Simulation summary

With r²SCAN, we obtain for Ba₂Ge₃Pt (P6/mmm) (face: (0 0 1), rich: Ba) a minimum surface energy over (001) terminations at the highest allowed barium chemical potential of 0.69 J/m2.